Calculated properties

formula, case, method, remark, quadrupole coupling C_Q of ⁷¹Ga [MHz]
amorphous InGaZnO4 of low density (4.75 g/cm³), "Ga atom (bonded to 5 O; 3.44 Å from the defect) at an O vacancy (charge +2; the missing O was bonded to 1 In, 1 Ga and 2 Zn; nearest metals Zn at 2.0 Å, Ga at 2.1 Å, Zn at 2.1 Å, In at 2.9 Å and Zn at 3.1 Å)", HSE06 on r2SCAN geometries, such values missed their lab check; a learned potential made the glass, 18.4